compound & symmetry & system & theory & remark & result & measured \\
\hline
tetragonal HfO$_2$ & - & - & rSCAN & doubtful: it includes the strain energy of another functional's geometry & formation enthalpy -3.90 eV per atom & HfO2 (phase not stated): formation enthalpy = -1145.5 kJ/mol, or -3.9574 eV/atom \\
δ′-NbN & P6$_3$/mmc, No. 194 & - & r2SCAN & - & unit-cell edge length a 2.926 Å; cell parameter along the c axis 5.847 Å; density ρ 8.189 g/cm^3; avg. NN distance r$_{NN}$ 2.234 Å; minimum nearest-neighbour distance 2.234 Å & a = 2.968, c = 5.535 Å (δ (NbN II), hexagonal, X-ray powder diffraction); NbN (phase not stated): density = 8.4 g/cm³ (298 K) \\
rhombohedral BiSbSTe$_2$ & R3m, No. 160 & - & PET-MAD-S 1.6+D3(BJ) (machine-learned potential) & - & G$_H$ 17.41 GPa; Young's modulus (Voigt–Reuss–Hill average) 44.40 GPa; elastic stiffness coefficient c$_{11}$ 69.33 GPa; elastic stiffness coefficient c$_{12}$ 23.38 GPa; elastic stiffness coefficient c$_{13}$ 22.22 GPa; elastic stiffness coefficient c$_{33}$ 36.49 GPa & - \\
trigonal ordered HfS$_{1.5}$Se$_{0.5}$ & P3m1, No. 156 & neutral selenium vacancy (VSe), 24-atom cell, from the pure elements & r²SCAN+D3(BJ) & - & formation energy 4.07 eV & - \\
orthorhombic Ga$_4$NAs$_2$Sb & Pmm2, No. 25 & substitutional cadmium on the gallium site (CdGa) (next to 2 N), 1 in 16 & r2SCAN & - & density of states within about 0.4 eV of the Fermi energy 0.067 states/eV per atom & - \\
BaSrRuSnO6 & I-4 & - & RPBE & - & density of states within about 0.4 eV of the Fermi energy 0.330 states/eV per atom; spin polarization near the Fermi level -83.53 %; maximum spin magnetic moment on a single atom 1.083 μ_B & - \\
RbSn2AsBr2 & #187 & Se dopant on a Br site (Se_Br), 1 in 8 & PBE & doubtful: the moment doesn't fit the electron count, so bands are partly filled on this k-mesh & calculated maximum bandgap in the neighbourhood of the Fermi energy 0.233 eV; calculated highest occupied to lowest unoccupied eigenvalue gap 0.000 eV & - \\
alpha-GeS & - & 2D form, 1 layer & rev-vdW-DF2 & - & electron band mass 0.80 m₀ & - \\
monoclinic FeNi$_6$ & C2/m, No. 12 & - & EAM (force field) & - & cell volume per atom 11.0 Å³ per atom & - \\
Ge2Si3 & C2/m & (110) surface, 7.7 Å film, hydrogen-capped & PW91 & doubtful: it includes the strain energy of another functional's geometry & surface energy referenced to the bulk and molecular H$_2$ 0.247 J/m² & - \\
Mg2ZnO3 & Immm & (001) surface, 13.5 Å film & rigid-ion Morse (force field) & - & surface energy γ 1.99 J/m² & - \\
monoclinic HfPtSSe$_3$ & Cm, No. 8 & 2D form, 4 layers & HSEsol & - & calculated E$_{gap}$ 0.93 eV & - \\
Ti2CN & R-3m & - & LDA & - & density of states within about 0.4 eV of the Fermi energy 0.317 states/eV per atom & - \\
monoclinic TaPtS$_3$Se & Pm, No. 6 & 2D form, 2 layers & r2SCAN & - & calculated E$_{gap}$ 0.00 eV & - \\
MoWS4 & C2/m & - & PET-MAD-S 1.6+D3(BJ) (machine-learned potential) & - & cell volume per atom 17.9 Å³ per atom & - \\
In3PSb2 & I-4m2 & (100) surface, 6.8 Å film & PBE & - & avg. NN distance r$_{NN}$ 2.728 Å; slab thickness between the outermost nuclei 5.260 Å; minimum nearest-neighbour distance 2.580 Å & - \\